{"formula": "amorphous In-Ga mixed oxide with a molar In-to-Ga ratio of 1:2", "case": "Ga atom (with a share of the trapped electrons; neighbours O at 1.92, 1.94, 2.00 and 2.04 Å; nearest metal Ga at 2.49 Å; 3.25 Å from the defect) at interstitial H (charge -1; as a hydroxyl; nearest metals Ga at 2.4 Å, In at 2.6 Å, Ga at 2.7 Å, Ga at 2.8 Å and Ga at 3.1 Å)", "xc": "r2SCAN meta-GGA", "remark": "such values missed their lab check; a learned potential made the glass; metals trap two of the electrons, and in HSE06 such forms are almost never as stable as charge +1; includes a lasting rearrangement of the glass", "quadrupole interaction constant C_Q of the ⁷¹Ga nucleus [MHz]": -13.3, "ηQ": 0.26}
{"formula": "amorphous multicomponent oxide with In, Ga and Zn cations in a mole ratio of 1:1:4", "case": "Ga atom (bonded to 4 O at 1.79 to 1.86 Å), defect-free, quenched sample 5", "xc": "LAK on r2SCAN geometries", "remark": "such values missed their lab check; a learned potential made the glass", "quadrupole interaction constant C_Q of the ⁷¹Ga nucleus [MHz]": -14.7}
{"formula": "amorphous In-Ga mixed oxide with a molar In-to-Ga ratio of 1:5", "case": "Ga atom (bonded to 4 O; 3.77 Å from the defect) at an O vacancy (charge 0; the missing O was bonded to 3 Ga; nearest metals Ga at 1.4 Å, Ga at 1.6 Å, Ga at 2.8 Å, Ga at 3.2 Å and Ga at 3.4 Å)", "xc": "r2SCAN meta-GGA", "remark": "such values missed their lab check; a learned potential made the glass", "quadrupole interaction constant C_Q of the ⁷¹Ga nucleus [MHz]": 13.2, "ηQ": 0.34}
{"formula": "amorphous multicomponent oxide with In, Ga and Zn cations in a mole ratio of 1:2:1", "case": "Ga atom (bonded to 5 O at 1.87 to 2.18 Å), defect-free, quenched sample 5", "xc": "r2SCAN with semicore states", "remark": "such values missed their lab check; a learned potential made the glass", "quadrupole interaction constant C_Q of the ⁷¹Ga nucleus [MHz]": 10.4}
{"formula": "amorphous Ga-Zn oxide (Ga:Zn = 2:1)", "case": "Ga atom (bonded to 4 O; 3.82 Å from the defect) at an O vacancy (charge +2; the missing O was bonded to 2 Ga and 1 Zn; nearest metals Zn at 2.2 Å, Ga at 2.7 Å, Ga at 3.3 Å, Ga at 3.5 Å and Zn at 3.5 Å)", "xc": "HSE06 on r2SCAN geometries", "remark": "such values missed their lab check; a learned potential made the glass", "quadrupole interaction constant C_Q of the ⁷¹Ga nucleus [MHz]": -11.2}
{"formula": "amorphous multicomponent oxide with In, Ga and Zn cations in a mole ratio of 2:3:1", "case": "Ga atom (bonded to 5 O; 4.00 Å from the defect) at an O vacancy (charge 0; the missing O was bonded to 1 In, 1 Ga and 1 Zn; nearest metals In at 1.8 Å, Ga at 2.0 Å, Zn at 2.2 Å, In at 3.3 Å and In at 3.5 Å)", "xc": "r2SCAN meta-GGA", "remark": "such values missed their lab check; a learned potential made the glass; includes a lasting rearrangement of the glass; the sign means little, as η is near 1", "quadrupole interaction constant C_Q of the ⁷¹Ga nucleus [MHz]": -16.2, "ηQ": 1}
{"formula": "a-InGaZnO4 (cooling rate 3 K/ps)", "case": "Ga atom (bonded to 4 O; 3.91 Å from the defect) at an O vacancy holding two H (charge +2; as one H on metal and a hydroxyl; the missing O was bonded to 2 In and 2 Zn; nearest metals In at 2.1 Å, In at 2.1 Å, Zn at 2.2 Å, Zn at 2.5 Å and Ga at 3.4 Å)", "xc": "r2SCAN meta-GGA", "remark": "such values missed their lab check; a learned potential made the glass", "quadrupole interaction constant C_Q of the ⁷¹Ga nucleus [MHz]": 12.2, "ηQ": 0.56}
{"formula": "amorphous multicomponent oxide with In, Ga and Zn cations in a mole ratio of 1:4:1", "case": "Ga atom (bonded to 4 O; 3.79 Å from the defect) at interstitial H (charge -1; as H on metal; nearest metals In at 1.8 Å, In at 3.0 Å, Ga at 3.1 Å, Ga at 3.2 Å and Ga at 3.2 Å)", "xc": "HSE06 on r2SCAN geometries", "remark": "such values missed their lab check; a learned potential made the glass; usually not the lowest form at this charge; includes a lasting rearrangement of the glass; the sign means little, as η is near 1", "quadrupole interaction constant C_Q of the ⁷¹Ga nucleus [MHz]": -20.0}
{"formula": "Ga2O3 with an amorphous structure", "case": "Ga atom (neighbours O at 1.92, 1.93, 2.00 and 2.09 Å; H at 1.56 Å; nearest metal Ga at 2.92 Å; 1.56 Å from the defect) at an O vacancy with one H 3.0 Å away (charge -1; as H on metal; the missing O was bonded to 3 Ga; the metals nearest to the vacant site are Ga at 1.0 Å, Ga at 1.8 Å, Ga at 2.5 Å, Ga at 3.0 Å and Ga at 3.2 Å)", "xc": "r2SCAN meta-GGA", "remark": "such values missed their lab check; a learned potential made the glass; metals trap two of the electrons; includes a lasting rearrangement of the glass", "quadrupole interaction constant C_Q of the ⁷¹Ga nucleus [MHz]": -27.3, "ηQ": 0.12}
{"formula": "amorphous In-Ga mixed oxide with a molar In-to-Ga ratio of 2:1", "case": "Ga atom (neighbours O at 1.95, 1.95, 1.97, 1.97 and 2.08 Å; H at 1.74 Å; nearest metal In at 2.78 Å; 1.74 Å from the defect) at an O vacancy holding one H (charge -1; as H on metal; the missing O was bonded to 2 In and 1 Ga; nearest metals Ga at 1.8 Å, In at 2.0 Å, In at 2.4 Å, In at 3.4 Å and In at 3.5 Å)", "xc": "HSE06 on r2SCAN geometries", "remark": "such values missed their lab check; a learned potential made the glass; it may ionize in a larger cell; metals trap two of the electrons, and in HSE06 such forms are almost never as stable as charge +1; includes a lasting rearrangement of the glass", "quadrupole interaction constant C_Q of the ⁷¹Ga nucleus [MHz]": 9.5, "ηQ": 0.76}
{"formula": "amorphous In-Ga-Zn oxide (In:Ga:Zn = 1:1:2)", "case": "Ga atom (bonded to 4 O; 3.87 Å from the defect) at interstitial H (charge -1; as a hydroxyl; nearest metals Zn at 2.5 Å, Ga at 2.5 Å, Zn at 2.6 Å, Ga at 2.7 Å and Zn at 2.8 Å)", "xc": "LAK on r2SCAN geometries", "remark": "such values missed their lab check; a learned potential made the glass; metals trap two of the electrons, and in HSE06 such forms are almost never as stable as charge +1; includes a lasting rearrangement of the glass; the sign means little, as η is near 1", "quadrupole interaction constant C_Q of the ⁷¹Ga nucleus [MHz]": -8.3}
{"formula": "amorphous In-Ga oxide (In:Ga = 1:1)", "case": "Ga atom (with a share of the trapped electrons; neighbours O at 1.90, 1.90, 2.02 and 2.18 Å; nearest metal In at 2.65 Å; 1.71 Å from the defect) at an O vacancy with one H 3.3 Å away (charge -1; as H on metal; the missing O was bonded to 1 In and 2 Ga; the metals nearest to the vacant site are In at 1.5 Å, Ga at 1.7 Å, Ga at 2.7 Å, Ga at 3.5 Å and In at 3.7 Å)", "xc": "HSE06 on r2SCAN geometries", "remark": "such values missed their lab check; a learned potential made the glass; metals trap two of the electrons, and in HSE06 such forms are almost never as stable as charge +1", "quadrupole interaction constant C_Q of the ⁷¹Ga nucleus [MHz]": 12.7, "ηQ": 0.41}